First-principles data

At the r2SCAN level, the oxygen vacancy with 2 added hydrogen atoms near the interface of Al$_2$O$_3$ on As-terminated GaAs(001) (1.8 Å deep in a-Al$_2$O$_3$ from interface 1 (top As-terminated (001) surface of GaAs)) (remark: one site in one model; shallow levels aren't counted) shows a stable charge state for E$_F$ from E$_V$ to E$_C$ in GaAs of 0.00 e.